crystal & symmetry & case & functional & remark & calculated band gap [eV] & measured \\
\hline
Ga1 H1 Si1 Sr1 & #156 & -1.2% (10-10) biaxial strain & GW (G0W0 from HSE06) & - & 1.06 & - \\
Rb4TaNb3N8 & P-4 & - & hybrid DFT (HSE06) & - & 2.91 & - \\
C$_{31}$H$_{27}$NO & #1 & - & DD-RSH-CAM & - & 4.30 & - \\
calcium peroxide (CaO$_{2}$) & #225 & - & hybrid DFT (HSE06) & doubtful: a missing or small moment may come from starting with too little spin, or none & 0.00 & - \\
Cd1 Pb1 S1 Te1 & #160 & - & optB86b-vdW & doubtful: the gap is so narrow that the bands may be crossed or inverted & 0.08 & - \\
V4WCr3N4 & Amm2 & - & PBEsol+DMFT & - & 0.00 & - \\
As1 O6 Sb1 Sr1 & #163 & - & LDA (VWN) & - & 3.13 & - \\
Al2 Ge1 Mg1 O6 & #146 & - & r2SCANh & - & 6.33 & - \\
Ba1 Ir1 O6 Pt1 & #149 & +0.5% (0001) biaxial strain & hybrid DFT (HSE06) & - & 1.06 & - \\
Mo1 S2 Se2 V1 & #12 & - & rev-vdW-DF2 & - & 0.00 & - \\
Bi1 S1 Tl1 & #12 & - & r2SCAN+rVV10 & - & 0.00 & - \\
Cu2 K2 S4 Zr1 & #12 & - & DFT-PBEsol & - & 0.00 & - \\
Pt1 S3 Se3 Sn2 & #156 & +1% [1-100] uniaxial strain & HSE06+D3 & - & 0.93 & - \\
K2 Li2 P2 Sr1 & #166 & -3% (0001) biaxial strain & HSE12s & - & 0.00 & - \\
H1 K1 P1 & #1 & +1.5% [100] uniaxial strain & evGW0@r2SCAN & - & 4.07 & - \\
wurtzite magnesium telluride & #186 & - & DFT (LDA) & - & 2.45 & band gap = 3.49 eV (β, wurtzite, direct) \\
Cl10 H6 Pb4 Si4 & #2 & at p = 1.5 GPa & r2SCAN+D3(BJ) & - & 2.16 & - \\
Lu2AlNbO7 & Cm & -0.8% biaxial strain in the (001) plane & HSE06@PBE & - & 6.33 & - \\
thortveitite-type indium disilicate & - & - & HISS+SOC & - & 5.77 & - \\
SnSi6CGe6 & R3m & - & SG4 & - & 0.00 & - \\
Cd3Zn5S6Te2 & P3m1 & +1.6% biaxial strain in the (0001) plane & DFT (LDA) & doubtful: the gap is so narrow that the bands may be crossed or inverted & 0.10 & - \\
Sn2 Ta1 & #180 & - & r2SCAN+SOC & - & 0.00 & - \\
Cu1 Dy2 O4 & #139 & - & N12 & - & 0.00 & - \\
WC-type niobium mononitride & #187 & +2.25% shear, axes [1-100] and [0001] & DFT (LDA) & - & 0.00 & unstrained NbN (phase not stated): band gap = 0 eV (a metal, no gap) \\